GaRhRuHf in F-43m | r2SCAN meta-GGA | reflectance (450 nm): 40 % | reflectance (550 nm): 49 % | reflectance (633 nm): 51 % | reflectance (650 nm): 51 %
Ir2LaSi in I41/amd | r2SCAN meta-GGA | nearest neighbours (Ir–Si): 2.39 Å | nearest neighbours (La–Ir): 3.09 Å
CdMg4Se5 in P3m1 | r2SCAN+rVV10 | elastic constant (C11): 74.3 GPa | elastic constant (C12): 43.4 GPa | elastic constant (C13): 36.8 GPa | elastic constant (C33): 78.2 GPa | elastic constant (C44): 14.5 GPa | elastic constant (C14): 0.0 GPa
PtRh2Ni6 in C2/m | r2SCAN meta-GGA | plasma frequency: 5.07 eV | rms Fermi velocity: 3.26 ×10⁵ m/s | resistivity times mean free path: 7.88 ×10⁻¹⁶ Ω m² | lowest plasma frequency: 4.92 eV | highest plasma frequency: 5.35 eV | resistivity times mean free path along best axis: 7.59 ×10⁻¹⁶ Ω m²
europium thioaluminate in Cccm | r2SCAN meta-GGA | shear modulus: 26.7 GPa | Young's modulus: 65.9 GPa | Poisson ratio: 0.23 | density: 3.43 g/cm³ | hydrostatic bulk modulus: 39.4 GPa | universal anisotropy index: 0.59
In2Sr3Ge in Cmcm | r2SCAN meta-GGA | states at the Fermi level: 0.41 per eV per atom
NbCo3O8 in Cc | r2SCAN+U | mean Bader basin volume (Co): 6.9 Å³ | mean Bader basin volume (Nb): 9.2 Å³ | mean Bader basin volume (O): 11.9 Å³
CrVO3 in P1 | HSE06 hybrid DFT | calculated band gap: 2.54 eV